We ran r2SCAN+SOC on a neutral Nb-on-Au antisite in Nb5Au2 in I4/mmm (35-atom cell, Au-rich) (remark: doubtful: it includes the strain energy of another functional's geometry) and found that its defect formation energy is 0.9 eV.

We ran LDA+SOC on a neutral tin vacancy defect in Hf2SnSb3 in P-4m2 (24-site supercell, all Δμ = 0 relative to the elemental phases) (remark: doubtful: it includes the strain energy of another functional's geometry) and found that its defect formation energy is 0.5 eV.

We ran LDA on a neutral tellurium vacancy defect (4-fold site) in NbCoTe2 in P3m1 (36-site supercell, all Δμ = 0 relative to the elemental phases) (remark: doubtful: it includes the strain energy of another functional's geometry) and found that its defect formation energy is 2.8 eV.

We ran PET-OMAD-S (machine-learned potential) on a neutral zinc-on-zirconium antisite defect in Zr2Zn3 in P4/mbm (Zr-rich environment, 30 atoms per supercell) and found that its defect formation energy is 1.5 eV.

When a neutral nitrogen interstitial in HfRu2FeC in P4/mmm (30-site supercell, all Δμ = 0 relative to the elemental phases) is calculated with MACE-MPA-0 (machine-learned potential), the defect formation energy is 0.2 eV.

We ran SCAN+rVV10 on a neutral aluminum vacancy defect in MgYAu4Al2 in R-3m (32-site supercell, all Δμ = 0 relative to the elemental phases) (remark: doubtful: it includes the strain energy of another functional's geometry) and found that its defect formation energy is 1.6 eV.

When a neutral silver-on-zinc antisite defect (site 2 of 3) in Ba2MgAg3Zn4 in P-4m2 (30-site supercell, all Δμ = 0 relative to the elemental phases) is calculated with LDA (remark: doubtful: it includes the strain energy of another functional's geometry), the defect formation energy is -0.2 eV.

We ran r2SCAN on a neutral V vacancy in V2CrMn in Fm-3m (32-atom cell, from the pure elements) and found that its defect formation energy is 4.7 eV.

We ran r2SCAN on a neutral niobium-on-zirconium antisite defect (4-fold site) in LaZr2NbO8 in I-4 (24-site supercell, all Δμ = 0 relative to the elemental phases) and found that its defect formation energy is 3.3 eV.

When a neutral scandium vacancy defect in ScZnCrO4 in Imma (28-site supercell, all Δμ = 0 relative to the elemental phases) is calculated with PBEsol, the defect formation energy is 8.3 eV.

When neutral interstitial antimony in Sr2Pd4P3Sb in P-4m2 (30-site supercell, all Δμ = 0 relative to the elemental phases) is calculated with r2SCAN, the defect formation energy is 0.9 eV.

When a neutral gallium vacancy defect in GaAlNP in P3m1 (36-site supercell, all Δμ = 0 relative to the elemental phases) is calculated with PET-OMAD-S (machine-learned potential), the defect formation energy is 3.1 eV.